DFT results

Compound, Space group, System, Method, Remark, Result
Hf2Zn2Ga, Cmmm, "(100) surface, 10.5 Å film", DFT (r2SCAN), -, N(E) within ~0.2 eV of EF 0.701 states/eV per atom
CaLa3Pt2 (1 1 0) surface, Pmc21, slab thickness = 8.6 Å, vdW-DF-cx, -, N(E) within ~0.2 eV of EF 1.016 states/eV per atom
La3Au4Sn2 (0 1 0) surface, C2/m, slab thickness = 9.4 Å, hybrid DFT (HSE06), -, E_vac − EF 3.50 eV
Hf3Ru2Ni (1 1 0) surface, P4/mmm, slab thickness = 6.8 Å, SevenNet-0 (machine-learned potential), -, surface energy γ 1.65 J/m2
V6MoGe, Pm-3, -, PET-OMAD-S (machine-learned potential), -, volume per atom 13.4 Å^3/atom
Ti3Rh6SnGe2, Immm, -, DFT (r2SCAN), -, volume per atom 14.6 Å^3/atom
Ba2Zn2O2SeTe (11-20) surface, P3m1, slab thickness = 4.2 Å, DFT-PBEsol, -, surface energy γ 0.40 J/m2
NiPSe3, C2/m, "Si on the P site (SiP), 1 of 6 replaced", rVV10, "not the ground state; doubtful: the moment doesn't fit the electron count, so bands are partly filled on this k-mesh", N(E) within ~0.4 eV of EF 0.496 states/eV per atom; spin polarization P close to the Fermi level 10.71 %; net spin magnetisation per cell 8.598 μB; largest on-site spin moment 0.914 μB
CoPt2Ni2, R3m, "(11-20) surface, 9.2 Å film", DFT-PBEsol, -, calculated band-gap energy 0.00 eV
SrCuO6I, P312, -, DFT-PBEsol, -, volume per atom 13.6 Å^3/atom
MnAl (1 1 0) surface, Pm-3m, slab thickness = 6.2 Å, mBEEF, doubtful: it includes the strain energy of another functional's geometry, surface energy γ 1.45 J/m2
Y2PbTe4, P-1, "neutral Te vacancy defect (VTe) (5-fold site), calculated in a cell of 35 atoms", MN12-SX, -, calculated max. energy gap near EF 0.957 eV
HfTaSn2S8, C2/m, "Bi substituting for Sn, 1 in 4", HSE06+D3(BJ), -, substitution energy E_sub 1.78 eV
ordered ZnS0.25Te0.75 (1 0 0) surface, I-42m, slab thickness = 5.9 Å, hybrid DFT (HSE06), -, calculated band-gap energy 2.19 eV
CrIr4, -, "(110) surface slab, roughly 8 Å in thickness, a {210} face of the cubic parent, outermost iridium substituted with cobalt", DFT-PBEsol, -, average nearest-neighbor distance 2.477 angstrom; thickness excluding van der Waals radii 7.024 angstrom; dNN between a substituted site and the rest of the film 2.407 angstrom
Ga2AlAs3, I-4m2, "Sn substituting for Ga, under -1.2% of biaxial strain in the (001) plane, 1 in 10", DFT-PBEsol, -, substitution energy E_sub 1.44 eV
Sr3Mg2Au4Ga2, P-3m1, "neutral Sr vacancy defect (VSr) (next to 6 Au and 6 Ga), relative to the pure elements, supercell of 44 atoms", PET-OMat-S (machine-learned potential), -, energy of formation 2.46 eV
BaNb7O9, P4/mmm, "vanadium on the Nb site (site 3 of 3), 1 of 14 replaced", DFT (r2SCAN), -, N(E) within ~0.4 eV of EF 0.280 states/eV per atom
ordered InP0.5As0.5, Pca21, "neutral P vacancy defect (VP), relative to the pure elements, supercell of 32 atoms", DFT-PBEsol, -, energy of formation 1.57 eV
Ag2InSnTe4, I-42m, "Bi substituting for Ag, 1 in 8", DFT (r2SCAN), -, length of lattice vector a 6.707 angstrom; length of lattice vector c 12.98 angstrom; mean distance between the dopant and its 4 nearest neighbours 3.048 angstrom; per-atom volume change ΔV/V0 3.815 %
Zr4TaS10, C2/m, -, DFT (LDA), -, N(E) within ~0.4 eV of EF 0.287 states/eV per atom
Sr4Pd5Zn3, P-6m2, "Hg on the Zn site (HgZn) (site 2 of 2), 1 of 9 replaced", hybrid DFT (HSE06), -, N(E) within ~0.4 eV of EF 0.311 states/eV per atom
ordered Hf0.375Zr0.5Ti0.125N, P3m1, -, PET-OMAD-S (machine-learned potential), -, heat of formation -1.90 eV atom⁻¹
La6Sn3O2, I4/mmm, -, DFT-PBEsol, without LO-TO splitting, ω_max(Γ) 286 cm⁻¹
CaMgSn2O6, R3, -, rSCAN, -, calculated band-gap energy 3.51 eV
SrRhNiGa2 (1 0 0) surface, I-4m2, slab thickness = 6.2 Å, vdW-DF3-opt2, doubtful: it includes the strain energy of another functional's geometry, surface energy γ 1.28 J/m2
K2B2ZrO6, R-3m, "Sr on the K site (SrK), 1 of 8 replaced", hybrid DFT (HSE06), -, calculated max. energy gap near EF 4.783 eV; calculated energy of the lowest unoccupied state relative to the highest occupied state 0.356 eV; net spin magnetisation per cell 1 μB; largest on-site spin moment 0.631 μB
ordered Sr0.5Ca0.5Pd2Sn, P-6m2, -, vdW-DF2, -, N(E) within ~0.4 eV of EF 0.507 states/eV per atom
Zr2MoCu, P4/mmm, -, MACE-MPA-0 (machine-learned potential), -, Hill-averaged shear modulus GH 44.31 GPa; VRH Young's modulus 118.1 GPa; stiffness matrix element C11 202.4 GPa; stiffness matrix element C12 84.64 GPa; stiffness matrix element C13 81.35 GPa; stiffness matrix element C33 167.1 GPa
La2Ni3GaGe4, P-4m2, "neutral Ge-on-Ni antisite (GeNi) (4-fold site), calculated in a cell of 30 atoms", DFT (r2SCAN), -, average outward displacement of the defect's nearest neighbors 0.145 angstrom; maximum displacement of a host atom from its unrelaxed position 0.182 angstrom
Sc2MoSi2 (1 0 0) surface, P4/mbm, slab thickness = 6.7 Å, DFT (LDA), -, calculated band-gap energy 0.00 eV
Mg3Au2Zn2, Cmmm, -, DFT-PBEsol, -, bulk modulus B0 81 GPa